Computed values

formula  symmetry  case  method  remark  result
sapphire (Al<sub>2</sub>O<sub>3</sub>)  -  complex of interstitial H and a substitutional Mg impurity at the Al site (H<sub>i</sub>–Mg<sub>Al</sub>), net spin 1 μB at charge -1 and 0 μB at charge -2, in a metastable form at charge -1  DD-r2SCAN  one charge is never the lowest (negative U); the pair isn't bound at some charges  total mass-weighted distortion ΔQ (-1/-2) 2.70 amu^½ Å; ΔR<sub>max</sub> between charge states -1 and -2 0.31 Å
amorphous mixed oxide of indium, gallium and zinc in the atomic proportions 5:1:6  -  Zn atom (neighbours O at 1.94, 1.98 and 2.03 Å; H at 1.74 Å; nearest metal Zn at 3.01 Å; 1.74 Å from the defect) at an O vacancy holding one H (charge +1; as H on metal; the missing O was bonded to 4 Zn; nearest metals Zn at 1.9 Å, Zn at 1.9 Å, Zn at 1.9 Å, Zn at 2.2 Å and Ga at 3.4 Å)  r2SCAN meta-GGA  not checked against measurements; a learned potential made the glass; without the cell's charged background, about 0.2 eV higher per unit of positive charge; with the core hole its sign may differ  initial-state chemical shift of the Zn 1s binding energy from its mean in the defect-free film 0.61 eV; initial-state Zn 1s core-level shift (CLS) from the same atom's binding energy in the pristine structure 0.78 eV
interstitial H in amorphous InGaZnO4 of low density (4.75 g/cm³)  -  mean over sites  HSE06 + transition-state theory with r2SCAN prefactors  a learned potential made the glass; not checked against measurements; in r2SCAN it would probably ionise first at some sites; a larger cell would probably lower r2SCAN's barrier at some sites  log10 of the hop rate (s⁻¹) for the lowest-barrier jump of metal-bound H to form a hydroxyl, charge state -1, 100 °C -1.3; log10 of the hop rate (s⁻¹) for the lowest-barrier jump of metal-bound H to form a hydroxyl, charge state -1, 250 °C 2.9; log10 of the hop rate (s⁻¹) for the lowest-barrier jump of metal-bound H to form a hydroxyl, charge state -1, 400 °C 5.3
gallium zinc oxide (amorphous, 1 Ga per 1 Zn)  -  O atom (bonded to 2 Ga and 1 Zn at 1.83 to 1.96 Å), defect-free, quenched sample 8  LAK on r2SCAN geometries  such values missed their lab check; a learned potential made the glass; the sign means little, as η is near 1  C_Q (e²qQ/h) of ¹⁷O 4.26 MHz
Si-Si bond oxidation in an aqueous medium with ClO⁻ as the oxidant (silicon represented by a SiH<sub>2</sub>F-SiH<sub>3</sub> cluster)  -  3 further explicit waters, etchant at 1 mol/L, multistep oxidation  ωB97M-V/C-PCM//B3LYP-D4  this method missed its lab check; the change with temperature is unreliable; rough, as its top isn't a saddle; only the oxidant's O transfer was searched, and its Cl transfer may be much faster  log10 of the Eyring rate constant per bond (s⁻¹) at 80 °C and 1 M etchant 5.9
Si<sub>2</sub>N<sub>2</sub>O  -  primary Si recoil, sinoite structure, axes c < b < a, bonded to 3 N and 1 O, 200-atom cell at 0 K, kicked about 3° off [100], 59° from pointing at a bonded neighbour, on a line that passes 1.5 Å from the N atom 0.9 Å ahead, one trajectory after a recoil of 51.4 eV  PBEsol on r2SCAN geometries  not checked against measurements; run without spin, though a magnetic state lies lower  stored energy E<sub>stored</sub> of the displacement damage after structural relaxation 18.16 eV
C in place of Si at the Pnma NiSi(010)–2L graphene coincidence interface  -  one solute atom per 1.13 nm², matched at 4:21 surface cells, rotated by 12.6°, graphene strained by 2.4% and 1%  r2SCAN+rVV10  not checked against measurements; an idealized interface, with no sites tried inside the graphene; a lower, rearranged form isn't counted; the solute relaxes over 1 Å off that site  segregation energy at the most stable site, relative to a substitutional site in bulk NiSi (negative = favorable segregation) -1.54 eV
amorphous mixed oxide of indium, gallium and zinc in the atomic proportions 1:2:1  -  In atom (with a share of the trapped electrons; neighbours O at 2.19 and 2.26 Å; nearest metal Zn at 2.93 Å; 2.32 Å from the defect) at an O vacancy holding one H (charge -1; as H on metal; the missing O was bonded to 1 In and 2 Zn; nearest metals Zn at 1.7 Å, Zn at 1.9 Å, In at 2.3 Å, Ga at 3.3 Å and Ga at 3.7 Å)  r2SCAN meta-GGA  such values missed their lab check, which had only other elements; a learned potential made the glass; metals trap two of the electrons, and in HSE06 such forms are almost never as stable as charge +1  ¹¹⁵In quadrupolar coupling constant C_Q 341 MHz; η (EFG) 0.51
AlH(CH3) adsorbed on Al/Ni-terminated NiAl(110) precovered with 1.2 iPr-amd per nm²  -  1.64 nm² cell, iPr-amd: N,N'-diisopropylacetamidinate  r2SCAN+rVV10//rev-vdW-DF2  the same calculation in rev-vdW-DF2 missed its lab check on clean surfaces; the clean surface's cell may differ in width  weakening of adsorption relative to the clean surface (positive if weaker) -0.06 eV
HfN  Fm-3m  free-standing wire, 0.8 nm across and running along [110],, 14 atoms per repeat, as Hf7N7, 300 K, current along the wire  RPBE on rescaled r2SCAN geometries  not checked against measurements; another spin state competes  G<sub>ball</sub> 2.40 G₀; ballistic conductance normalised to cross-sectional area 0.363 ×10¹⁵ S/m²; ballistic conductance per unit area relative to bulk 0.321; ratio of electrical conductivity to that of the bulk for a common constant relaxation time 0.0944; relative contribution of the majority spin channel to the total ballistic conductance 48 %
Si<sub>0.5</sub>Ge<sub>0.5</sub>(100)-(2×1):H with one H per dimer atom  -  C atom (in C4H10AlO; bonded to H, O and 2 C) of the adsorbed product of the step Si-H* + AlMe2(OiPr) → Si-AlMe(OiPr)* + CH4, coverage 0.82 per nm²  r2SCAN ΔSCF on r2SCAN+rVV10 geometries  its lab check passed, but had no case like this; one random arrangement of the alloy; the product may have lower forms  C 1s core-level binding energy (CLBE, from the surface's pre-adsorption vacuum level, aligned to one measured peak) 290.85 eV
gas-phase reaction MoH2Cp2 + cyclo[NHSiH2NHSiH2] → MoH(cyclo[NSiH2NHSiH2])Cp2 + H2  -  second reactant: a molecular model of a silazane ring of two Si; surface modeled: silicon nitride  PBE0-D3(BJ)//ωB97X-D3(BJ)  not checked against measurements; a structure keeps a stray imaginary mode  activation enthalpy ΔH‡ at 298 K for the singlet pathway from isolated reactants 220.3 kJ/mol